SrAuP in I-4m2, neutral O interstitial, 30-atom cell by DFT-HSE06 → density of states within about 0.4 eV of the Fermi energy 0.078 states/eV per atom
Cu2SnSSe2 in Cmc2_1, orthorhombic, (110) facet, t_film = 5.9 Å by HISS → theoretical energy band gap 1.6 eV
Sc2CoSi2 in P4/mbm, tetragonal, neutral Sc vacancy, cell size N_atoms = 30 by DFT-r2SCAN → mean outward relaxation of the nearest neighbours around the defect -0.038 angstrom, maximum atomic displacement in the host lattice 0.190 angstrom
LiH2AsOF6 in Imma by DD-RSH-CAM → theoretical largest spacing between adjacent energy levels near the Fermi level 12.16 eV, theoretical HOMO-LUMO energy gap ΔE_HL 12.16 eV
Mg14AlSn in P312, neutral Mg vacancy (next to 2 Al and 10 Mg), 48-atom cell, from the pure elements by BEEF-vdW (remark: doubtful: it includes the strain energy of another functional's geometry) → energy of formation 0.7 eV
BaSrRhGe in R3m, rhombohedral, neutral N in an interstitial position, cell size N_atoms = 28 by DFT-r2SCAN → maximum atomic displacement in the host lattice 0.463 angstrom
La2Pd3NiGa2 in P3m1, trigonal, Sr substitutional on La (14-fold site), 1 out of 8 by DFT-r2SCAN → density of states within about 0.4 eV of the Fermi energy 0.553 states/eV per atom
AuGa2Se4 in P-42m, tetragonal by DFT-PBEsol → density of states within about 0.4 eV of the Fermi energy 0.430 states/eV per atom
Sn4SeS4 in I4/m, tetragonal by MACE-MPA-0 (machine-learned potential) → Voigt–Reuss–Hill shear modulus 16.75 GPa, modulus of elasticity (Hill average) 45.02 GPa, C11 76.79 GPa, C12 30.36 GPa, C13 30.25 GPa, C33 99.66 GPa
CaHg2 in P6/mmm, (11-20) surface, 12.2 Å film by BLYP → surface formation energy 0.7 J/m²
PdAu3Cu2In3 in P-62m, hexagonal, neutral interstitial Cu, pure-element reservoirs, 27-atom supercell by r²SCAN+SOC (remark: doubtful: it includes the strain energy of another functional's geometry) → energy of formation 0.4 eV
Pb2SnSSe2 in P-3m1, (11-20) surface, 6.3 Å film by DFT-HSE06 (remark: doubtful: it includes the strain energy of another functional's geometry) → surface formation energy 0.5 J/m²
Zn7S4Se3 in Cm, neutral S vacancy (site 4 of 4), 28-atom cell by LMBJ → theoretical largest spacing between adjacent energy levels near the Fermi level 2.560 eV, theoretical HOMO-LUMO energy gap ΔE_HL 2.560 eV
Nb3Se2 in Fmmm, orthorhombic by rev-vdW-DF2 → mean atomic volume 19 Å³/atom
Pb7S4Se3 in C2/m, monoclinic by DFT-HSE06 → a-axis length 7.403 angstrom, b-axis length 4.277 angstrom, unit cell dimension c 24.67 angstrom
TaNb3Co2Si4 in C2 by DFT-PBEsol (remark: doubtful: it relaxed to a cell whose proportions differ from the given one's by over 8%) → aggregate compressional wave velocity V_P 7.035 km s⁻¹, aggregate shear-wave velocity V_S 4.082 km s⁻¹, Debye temperature from elastic wave velocities 561.9 K
HfPt3S2Se6 in Cm, monoclinic, neutral Se-on-S antisite (next to 1 Hf and 2 Pt), cell size N_atoms = 24 by optPBE-vdW → theoretical HOMO-LUMO energy gap ΔE_HL 0.140 eV
Zr2AuZn in P4/mmm by MVS → density of states within about 0.2 eV of the Fermi energy 0.916 states/eV per atom, ⟨v_F⟩ 3.609 10⁵ m/s
GaAl3BAs5 in Imm2, orthorhombic, (010) facet, t_film = 7.7 Å by DFT-r2SCAN → IP 5.2 eV
Ca4Mg in P-42_1c, tetragonal, (001) facet, t_film = 15.4 Å by DFT-HSE06 (remark: doubtful) → density of states within about 0.2 eV of the Fermi energy 0.867 states/eV per atom
LaYP2 in P4/mmm, neutral P vacancy (next to 2 La and 4 Y), 32-atom cell, from the pure elements by DFT-PBEsol → energy of formation 3.0 eV
HfTi2CrC4 in C2/m, (010) surface, 7.7 Å film by DFT-PBEsol → vacuum work function 3.7 eV
VW2CN2 in P-6m2 by r²SCAN+SOC → mean atomic volume 10 Å³/atom
Sc4GeCBi in P2_1/m, monoclinic, Cd substitutional on Bi, 1 out of 4 by r²SCAN+SOC (remark: doubtful: it includes the strain energy of another functional's geometry) → substitution energy 1.1 eV